Computed values

formula, theory, remark, result
the gas-phase reaction BiCl2I → BiCl2 + I, a collision-limit estimate on ωB97M-V//PBE0-D3(BJ), not checked against measurements, upper bound on log10(k∞/s⁻¹) at 200 °C -3.1; upper bound on log10(k∞/s⁻¹) at 300 °C 0.3; upper bound on log10(k∞/s⁻¹) at 400 °C 2.7
gas-phase dissociative electron attachment e⁻ + Al(EtCp)Me2 → AlMe2⁻ + EtCp, r2SCAN-D4//ωB97X-D3(BJ), not checked against measurements, "Eth (thermochemical, 0 K) 2.45 eV"
gas-phase reaction GaMe2Et → GaMeEt + Me, ωB97M(2)//PBE0-D3(BJ), not checked against measurements, bond dissociation enthalpy at 298 K 320.5 kJ mol⁻¹
"one Ir atom on free-standing pristine monolayer h-BN, at 6% biaxial tension", rev-vdW-DF2 on r2SCAN+rVV10 geometries, not checked against measurements, through-sheet diffusion barrier from where the atom lands 2.30 eV